Crystal  Symmetry  System  Method  Remark  Result
adsorbed rhodium cluster of 4 atoms on clean α-Al2O3(0001)  -  unreacted with the surface  r2SCAN+rVV10  this method missed its lab check; the flat form isn't level  energy of the heaped or upright form less the flat-lying form 0.32 eV
amorphous SiO2 with one OH group to six Si (modelled as Si36O75H6)  -  one Kr atom, at one cell's bottleneck, in a ring of 9 Si and 9 O atoms, centred 2.09 Å from the nearest atom of the undisturbed glass, closest contact Kr to O 2.74 Å, at the transition state  r2SCAN+rVV10  the glass is a bond-switching model  Bader charge on Kr 0.02 e; largest atomic displacement u_max (glass atoms only) 0.93 Å; strain energy E_strain of the host glass 1.06 eV
isolated Nb_ad on pseudomorphic Nb_2ML/Mo(110)  -  -  RPBE  not checked against measurements; functionals disagree on its spin; the added element's arrangement is assumed  activation energy for adatom hopping along the easiest direction 0.191 eV
Al2SiO5 glass  -  reaction Si-O + NH3 → Si-NH2 + H-O of one molecule with one Si-O bond, at one 1.57 Å bond picked as typical, with the attacked Si bonded to 4 O, and the leaving O to 1 Si and 1 Al at an angle of 162° to the bond  r2SCAN+rVV10  this method missed its lab check on reaction energies; a learned potential made the glass; other bonds change too; the search is unsure in glasses with a metal; the attacked bond doesn't fully break  ΔrG at 25 °C and gas partial pressures of 1 bar each 1.51 eV; ΔrG at 400 °C and gas partial pressures of 1 bar each 2.18 eV; ΔrG at 900 °C and gas partial pressures of 1 bar each 3.02 eV
homogeneous gas-phase protolytic reaction between Rh(CH2CHCH2)3 and H2O2 producing Rh(CH2CHCH2)2(OOH) and CH3CHCH2  -  -  ωB97M-V//ωB97X-D3(BJ)  this method missed its lab check on transition metals' reaction enthalpies  ΔHr(T = 298 K) 32.2 kJ/mol; reaction free energy ΔG at 100 °C and 1 bar 24.1 kJ/mol; reaction free energy ΔG at 200 °C and 1 bar 22.2 kJ/mol; reaction free energy ΔG at 300 °C and 1 bar 20.3 kJ/mol; reaction free energy ΔG at 400 °C and 1 bar 18.5 kJ/mol
the reaction Mo((CH3)3CN)2(N(CH3)2)2* → Mo(CH3C(CH2)(CH3)N)((CH3)3CN)(N(CH3)2)2* + H* on Si-terminated Mo3Si(110)  -  -  harmonic transition-state theory on optB88-vdW//rev-vdW-DF2  the same calculation in rev-vdW-DF2 missed its lab check on barriers  log10 of the forward rate constant in s⁻¹ at 200 °C -3.2; log10 of the forward rate constant in s⁻¹ at 300 °C -0.3; log10 of the forward rate constant in s⁻¹ at 400 °C 1.7; log10 of the backward rate constant in site⁻¹ s⁻¹ at 300 °C and unit coverages -1.0; reactive sticking coefficient at 300 °C (log10) 0.0
amorphous SiO2 with 4.1 OH per nm²  -  C atom (in a molecule with no bond to the surface; bonded to O and Co; one of 2 alike) of intact adsorbed CoCp(CO)2, coverage 0.69 per nm²  r2SCAN on r2SCAN+rVV10 geometries  one small patch, and a learned potential made the glass; the surface is metastable, as it has a lower form  C Bader charge (ground state) 0.95 e; Bader charge on C in the core-hole state, including the charge of the hole 0.39 e; Bader electrons gained by the adsorbate upon core-hole creation (overestimates the charge transfer) 0.06; initial-state C 1s CLS range over like atoms (max − min) 0.19 eV
gas-phase electron-impact dissociative ionization e + SiHBr3 → SiHBr2⁺ + Br + 2e  -  -  PBE0-D3(BJ)//ωB97X-D3(BJ)  not checked against measurements  thermodynamic threshold energy at 0 K 11.52 eV
O2 on O-precovered Ir(111) (quarter monolayer, fcc hollows, 2×2 periodicity)  -  coverage 0.98 per nm², intact  rev-vdW-DF2  -  shortest bond from adsorbate O to surface Ir 1.99 Å
clean molybdenum (110) versus OH-terminated amorphous SiO2 (4.1 OH/nm²)  -  initial uptake of bis(ethylbenzene)molybdenum after the inhibitor 3-hexyne (100 Pa; a full layer wherever it stays), precursor at 10 Pa  transition-state theory on rev-vdW-DF2//r2SCAN+rVV10 (no better than guessing on published processes)  this method missed its lab check on sticking probabilities; first steps on ideal surfaces, not a film's selectivity; one patch of a glass that a learned potential made; the limits are for a further step that takes 1 s or no time; the slab has a lower form; this approach missed its lab check on selectivity; uptake on Mo(110) is rough; uptake on SiO2 is rough  lower bound on the base-10 logarithm of the uptake rate on Mo(110) relative to SiO2 at 150 °C -14.5; lower bound on the base-10 logarithm of the uptake rate on Mo(110) relative to SiO2 at 250 °C -11.8; lower bound on the base-10 logarithm of the uptake rate on Mo(110) relative to SiO2 at 350 °C -10.0; upper end of the range of log10(rate on Mo(110) / rate on SiO2) for uptake at 150 °C -12.2; upper end of the range of log10(rate on Mo(110) / rate on SiO2) for uptake at 250 °C -7.3; upper end of the range of log10(rate on Mo(110) / rate on SiO2) for uptake at 350 °C -3.9
hexagonal GaN  -  Sb substituting for N (Sb(N)), charge +1, spin 1/2, about C1 symmetry  r2SCAN on HSE06 geometries  -  spin population summed over all Ga atoms 0.16 electrons; spin population summed over all N atoms 0.47 electrons; spin population summed over all Sb atoms 0.37 electrons
an O vacancy near the interface of SiO2 on Si0.5Ge0.5(001) strained to Si  -  2.1 Å into the amorphous SiO2 from interface 2, at a site bonded to 2 Si  DFT-r2SCAN  one site in one model; the defect moves or rebonds away from this site; the same calculation in HSE06 missed its lab check  effective correlation energy U for defect charge q = +1 -0.75 eV
clean (-111) face of HfO2 in the monoclinic phase  -  C atom (bonded to 2 H and C, and to Hf of the surface; one of 2 alike) of intact adsorbed C2H4, coverage 0.76 per nm²  PBEsol ΔSCF on r2SCAN+rVV10 geometries  its lab check passed, but had no case like this  BE(C 1s) relative to E_vac of the surface prior to adsorption (single-line experimental calibration) 290.10 eV
nitrogen dangling bond with two Si back-bond neighbors near the interface between nitrided SiO2 and Si(110)  -  0.3 Å into the amorphous SiO2 from interface 2, total charge +1, reaction: N-H + H in a bond of the channel → bare N + H2  HISS  one path at one site in one model; a route with other bond changes is lower; not checked against measurements  activation barrier in the forward direction 2.68 eV
Hf0.5Zr0.5O2:Sc (Pca2₁, 6.25% cation-site substitution, 1.56% of O sites vacant for charge balance)  -  (001) film at 0% biaxial strain, one quasi-random Hf15Zr15Sc2O63 cell, uniform polarization reversal through the tetragonal structure  DFT-PBEsol  not checked against measurements  barrier height for polarization switching 47.3 meV per formula unit; end-point energy difference of the switching path (final minus initial) at fixed dopant arrangement 5.8 meV per formula unit; switched charge density along c divided by two (Ps) 50.7 μC cm⁻²
monocation [Ga(C4H5NO4)(H2O)3]⁺ in water solution  -  octahedral, singlet, ligand bound by 1 amine N and 2 carboxyl O; ligand, in any protonation state: L-aspartate  B3LYP-D4/C-PCM with no outer waters  -  min. Ga–O bond length (ligand carboxyl O) 1.945 Å; maximum Ga–O(carboxyl) bond distance 1.969 Å; r(Ga–N_amine) 2.041 Å; r_min(Ga–O_water) 2.027 Å; longest Ga–water bond distance 2.039 Å
N2 O1 Si2  #36  Sn substituting for Si (Sn(Si)), charge 0, atom: N with 2 Si at 1.70 Å and 1 Sn at 1.97 Å, 2.0 Å from the defect  PBEsol ΔSCF on r2SCAN geometries  such values missed their lab check  N 1s core-level shift relative to the perfect crystal -0.21 eV
gas-phase reaction Ir(Me-amd)(CO)2 → Ir(CO)2 + Me-amd  -  Me-amd: N,N'-dimethylacetamidinato  a collision-limit estimate on PBE0-D3(BJ)  not checked against measurements; spin-orbit coupling is treated only roughly  log₁₀ of the upper-bound high-pressure-limit rate coefficient in s⁻¹ at 200 °C -26.2; log₁₀ of the upper-bound high-pressure-limit rate coefficient in s⁻¹ at 300 °C -18.2; log₁₀ of the upper-bound high-pressure-limit rate coefficient in s⁻¹ at 400 °C -12.6
N dangling bond (backed by two Si) with S in place of the N near the interface of Si4O5N2 on Si(001)  -  4.5 Å into the amorphous Si4O5N2 from interface 2  DFT-HSE06  one site in one model  total spin magnetic moment (q = 0) 0.00 Bohr magnetons; nearest-neighbor distance of the S atom, to Si, charge state 0 2.119 Å; partial charge of the sulfur atom from intrinsic atomic orbitals, charge state 0 -0.44 e
Ti  #194  diffusion of interstitial C, in the fastest direction, within the (001) plane, under 1 bar each of CH4 and H2, as if the solution stayed dilute and no compound formed  PBEsol + harmonic transition-state theory on rescaled r2SCAN geometries and vibrations  the same calculation in r2SCAN missed its lab check on diffusivities; beyond the dilute limit, so only a formal value  log10 P (permeability in atoms/m/s, T = 100 °C) 14.6; log10 P (permeability in atoms/m/s, T = 400 °C) 20.5; log10 P (permeability in atoms/m/s, T = 800 °C) 23.6
(Zn, Ti)-codoped w-GaN with Zn on 8.33% and Ti on 8.33% of cation sites  -  (0001) film at -2% biaxial strain, one quasi-random Ga40Zn4Ti4N48 cell  r2SCAN+rVV10  -  average Bader charge of Ga 1.67 e; average Bader charge of Zn 1.12 e; average Bader charge of Ti 2.03 e; average Bader charge of N -1.66 e
Hf0.5Zr0.5O2, polar orthorhombic Pca21 structure, O sublattice 6.25% vacant with no charge compensation  -  stress-free, one quasi-random Hf16Zr16O60 cell  r2SCAN+rVV10  -  average Bader charge of Hf 2.69 e; average Bader charge of Zr 2.42 e; average Bader charge of O -1.36 e
reaction Ir(C2H4)2Cp(g) + AlI3(g) + 1/2 H2(g) → IrAl(s) + CpH(g) + 2 C2H4(g) + 3/2 I2(g)  -  -  RPBE//rev-vdW-DF2  this method missed its lab check, putting depositions too far uphill  reaction energy without zero-point or thermal corrections 0.61 eV; free energy of reaction, ΔGr, at 200 °C and a partial pressure of 1 bar for each gas -0.83 eV; free energy of reaction, ΔGr, at 300 °C and a partial pressure of 1 bar for each gas -1.11 eV; free energy of reaction, ΔGr, at 400 °C and a partial pressure of 1 bar for each gas -1.40 eV
In-Ga-Zn oxide (amorphous, 1:1:4 metal atomic ratio)  -  Zn atom (bonded to 4 O; 3.46 Å from the defect) at interstitial H (charge -1; as a hydroxyl; nearest metals Ga at 2.5 Å, Zn at 2.6 Å, Zn at 2.6 Å, In at 2.6 Å and Zn at 2.7 Å)  LAK on r2SCAN geometries  such values missed their lab check; a learned potential made the glass; it may ionize in a larger cell; metals trap two of the electrons, and in HSE06 such forms are almost never as stable as charge +1; the sign means little, as η is near 1  zinc-67 quadrupolar coupling C_Q -17.9 MHz